{"compound": "AlFe4Ge", "space_group": "No. 12", "method": "derived from the RPA on the volume (on r2SCAN's orbitals)", "density (RPA) [g/cc]": 7.09}
{"compound": "GeTeTh", "space_group": "No. 139", "method": "derived from the RPA on the volume (on r2SCAN's orbitals)", "density (RPA) [g/cc]": 8.93, "experiment": "GeTeTh (tetragonal): density 8.97 g/cm³ (powder, X-ray density)"}
{"compound": "AgCd2InSe4", "space_group": "No. 121", "method": "derived from the RPA on the volume (on r2SCAN's orbitals)", "density (RPA) [g/cc]": 5.65}
{"compound": "boehmite (AlHO2)", "space_group": "No. 36", "method": "derived from the RPA on the volume (on r2SCAN's orbitals)", "density (RPA) [g/cc]": 3.021, "experiment": "AlHO2 (diaspore, Pnma): density 3.44 g/cm³ (298 K)"}
{"compound": "AuO2Sc", "space_group": "No. 194", "method": "derived from the RPA on the volume (on r2SCAN's orbitals)", "density (RPA) [g/cc]": 8.202}
{"compound": "Cu2GaSr", "space_group": "No. 166", "method": "derived from the RPA on the volume (on r2SCAN's orbitals)", "density (RPA) [g/cc]": 5.73}
{"compound": "Ba3O6Sc2", "space_group": "No. 139", "method": "derived from the RPA on the volume (on r2SCAN's orbitals)", "density (RPA) [g/cc]": 5.40}
{"compound": "gibbsite (AlH3O3)", "method": "derived from the RPA on the volume (on r2SCAN's orbitals)", "density (RPA) [g/cc]": 2.406, "experiment": "density 2.4 g/cm³ (hydrargillite)"}
{"compound": "Fe3Al", "space_group": "Fm-3m", "method": "derived from the RPA on the volume (on r2SCAN's orbitals)", "density (RPA) [g/cc]": 6.47, "experiment": "density 6.7 g/cm³"}
{"compound": "Mg2O7V2", "space_group": "No. 12", "method": "derived from the RPA on the volume (on r2SCAN's orbitals)", "density (RPA) [g/cc]": 3.27, "experiment": "Mg2O7V2 (triclinic, P-1): density 3.1 g/cm³"}
{"compound": "LiO2Ta", "space_group": "No. 194", "method": "derived from the RPA on the volume (on r2SCAN's orbitals)", "density (RPA) [g/cc]": 9.66}
{"compound": "AlCuZr", "space_group": "No. 74", "method": "derived from the RPA on the volume (on r2SCAN's orbitals)", "density (RPA) [g/cc]": 6.22}
{"compound": "CuO3Ta", "space_group": "No. 167", "method": "derived from the RPA on the volume (on r2SCAN's orbitals)", "density (RPA) [g/cc]": 8.82}
{"compound": "Fe7Ni5", "space_group": "No. 123", "method": "derived from the RPA on the volume (on r2SCAN's orbitals)", "density (RPA) [g/cc]": 8.12}
{"compound": "CaSO4·2H2O gypsum", "method": "derived from the RPA on the volume (on r2SCAN's orbitals)", "density (RPA) [g/cc]": 2.338, "experiment": "density 2.32 g/cm³ (gypsum, 293 K)"}
{"compound": "B3Ba3InO9", "space_group": "No. 148", "method": "derived from the RPA on the volume (on r2SCAN's orbitals)", "density (RPA) [g/cc]": 5.31}